Calculations on oxygen interstitial near the heterointerface of an amorphous HfO2 film on amorphous Al2O3 (5.8 Å into the amorphous HfO2 from interface 1, bonded to 3 Hf + 1 O at charge +2, bonded to 4 Hf at charge -2) with DFT (r2SCAN) (remark: one site in one model; includes a wider rearrangement of the stack; the defect moves or rebonds away from this site; not converged with the cell's size; its depth differs with its charge; the same calculation in HSE06 missed its lab check) yield a U_eff = E(q+1) + E(q−1) − 2E(q) at q = 0 of 0.47 eV and a U_eff = E(q+1) + E(q−1) − 2E(q) at q = -1 of -0.35 eV.
With DD-PBE0, we obtain for interstitial hydrogen in amorphous indium aluminum zinc oxide (In:Al:Zn = 3:1:2) (remark: a learned potential made the glass; not checked against measurements; some of its traps are shallow in r2SCAN, and may ionise in a larger cell) a SD over samples of the (+1/-1) charge-transition level between the most stable sites of each charge of 0.09 eV.
With DFT (r2SCAN), we obtain for P at the Σ5 (310)[001] symmetric tilt grain boundary in bcc W (interstitial, 6.3 solute atoms per nm²) (remark: the solute changed the boundary's structure) a minimum P–W separation of 2.42 angstrom, a Bader charge qB of the P impurity of -1.25 e and a Δδn (normal expansion, relative to clean GB) of 0.42 angstrom.
With r2SCAN ΔSCF on HSE06 geometries, we obtain for a Ga atom (bonded to 1 H at 1.90 Å and 4 N at 1.93 to 2.02 Å; bonded to the added H; 3.3 Å into the Al0.25Ga0.75N from the interface at the metal face (0001) of Al0.25Ga0.75N) at interstitial H (charge -1; 2.6 Å into the Al0.25Ga0.75N from the interface at the metal face (0001) of Al0.25Ga0.75N) in a stack of Si3N4 on the polar faces of Al0.25Ga0.75N (remark: atoms' shifts narrowly missed their lab check; one small model of the interface) a Ga 2p XPS chemical shift relative to the average binding energy inside defect-free Al0.25Ga0.75N of -0.85 eV.
With DFT (r2SCAN), we obtain for a Ga atom (bonded to 4 O; 3.81 Å from the defect) at interstitial H (charge -1; as a hydroxyl; nearest metals Ga at 2.5 Å, Zn at 2.7 Å, Ga at 2.8 Å, Zn at 2.9 Å and In at 2.9 Å) in amorphous In-Ga-Zn oxide (In:Ga:Zn = 1:3:6) (remark: not checked against measurements; a learned potential made the glass; metals trap two of the electrons, and in HSE06 such forms are almost never as stable as charge +1; includes a lasting rearrangement of the glass; without the cell's charged background, about 0.2 eV higher per unit of positive charge; with the core hole its sign may differ) an initial-state ΔBE(Ga 1s) vs. the Ga mean in the defect-free film of 0.24 eV and an initial-state gallium 1s core-electron binding energy minus that of the same atom without the defect of 0.17 eV.
With DFT (r2SCAN), we obtain for an O atom (bonded to 2 In, 1 Ga and 1 Zn; 3.92 Å from the defect) at an O vacancy holding two H (charge +2; as one H on metal and a hydroxyl; the missing O was bonded to 2 Ga and 1 Zn; nearest metals Ga at 1.7 Å, Zn at 2.1 Å, Ga at 2.9 Å, Ga at 3.1 Å and Zn at 3.3 Å) in non-crystalline In–Ga–Zn oxide with [In]:[Ga]:[Zn] = 1:2:1 (remark: not checked against measurements; a learned potential made the glass; includes a lasting rearrangement of the glass; without the cell's charged background, about 0.2 eV higher per unit of positive charge; with the core hole its sign may differ) an initial-state ΔBE(O 1s) vs. the O mean in the defect-free film of -0.09 eV and an initial-state oxygen 1s core-electron binding energy minus that of the same atom without the defect of 0.05 eV.
Calculations on C on Si's site next to Sc on Si's site in 4H-SiC (P63mc) (in its lowest form at each charge) with hybrid DFT (HSE06) (remark: not checked against measurements) yield a hydrostatic strain-induced shift in formation energy for charge state q = 0 at ΔV/V = -1.5% of 91 meV, a hydrostatic strain-induced shift in formation energy for charge state q = 0 at ΔV/V = +1.5% of -95 meV, a formation enthalpy change of the defect in charge state 0 with -2% equibiaxial strain in the (001) plane of 367 meV, a formation enthalpy change of the defect in charge state 0 with +2% equibiaxial strain in the (001) plane of -481 meV, a strain-induced shift in formation energy for the lowest-energy defect orientation, uniaxial stress along [100], -1% strain, q = 0 of -22 meV and a strain-induced shift in formation energy for the lowest-energy defect orientation, uniaxial stress along [100], +1% strain, q = 0 of -147 meV.
Calculations on Pb/1H-MoSe2 free-standing monolayer with a four-Se vacancy cluster made of two adjacent empty columns (one Pb atom) (where it lands) with r2SCAN+rVV10 (remark: this method missed its lab check) yield a distance from the sheet's mid-plane of 2.45 angstrom.
With hybrid DFT (HSE06), we obtain for tetragonal P42/nmc ZrO2 with Ba and Ta substituting 6.25% and 12.5% of the cations, respectively (stress-free, one quasi-random Zr26Ta4Ba2O64 cell) (remark: not checked against measurements; the tetragonal cell is distorted, and is tetragonal only on average) an ε∞ (mean) of 4.73.
With r2SCAN ΔSCF on r2SCAN+rVV10 geometries, we obtain for an O atom (in C5H3F6O2; bonded to H and C; donating an H bond to O) of reacted hexafluoroacetylacetone (enol) (turned into C5H3F6O2 (with H from the slab, on Si)) on fully H-covered Si(110) (one terminal H per top Si) (coverage 0.80 per nm²) (remark: not checked against measurements; other products may be lower) an O 1s binding energy shift referenced to the O bonded to H and C in gas-phase Hhfac of -2.02 eV, an initial-state part of the O 1s shift (relative to O bonded to H and C in gaseous Hhfac) of -0.86 eV and a final-state (screening) part of the O 1s shift (relative to O bonded to H and C in gaseous Hhfac) of -1.16 eV.
With spin-polarized r2SCAN+rVV10 on geometries relaxed without spin, we obtain for (001)-oriented tetragonal P4mm PbTiO3 sandwiched between a SrO-terminated SrRuO3(001) bottom electrode and a SrO-terminated SrVO3(001) top electrode, electrodes shorted (17 cation planes thick, ending in TiO2, cubic perovskite SrRuO3 and cubic perovskite SrVO3 strained to fit the film, abrupt single-domain model, polarized away from the top interface) (remark: the same calculation in HSE06 missed its lab check; carriers spilled into the film in r2SCAN+rVV10, so barriers and fields reflect a pinned band edge, not the interface) a conduction-band offset from the electrode Fermi level (P away from the interface) of 1.03 eV, a φBn at the interface where P points from the film into the electrode of -0.31 eV, a p-type Schottky barrier with polarisation pointing away from the interface of 0.92 eV and a Φp (P pointing toward the interface) of 2.26 eV.
With PBEsol on rescaled r2SCAN geometries, we obtain for the bound Br–vacancy pair, with the vacancy on the Al site, in AlCo (Pm-3m) (Br next to 8 Co and 6 Al, including the vacancy's formation, Br taken from HBr with release of H2, removed Al referred to the pure element) (remark: not checked against measurements; run without spin, though r2SCAN would give the crystal moments) a dissolution energy neglecting zero-point vibrations of 5.42 eV and a solution energy E_sol with r²SCAN ZPE of 5.41 eV.